With r2SCAN, we obtain for Cs2NaBiCl6 in Fm-3m a formation energy of -1.88 eV/atom. With r2SCAN+D3, we obtain for BiAl(BO3)2 in C2 a total width of the hyperbolic ranges of 482 cm⁻¹ and a lowest optical vibration of 123 cm⁻¹.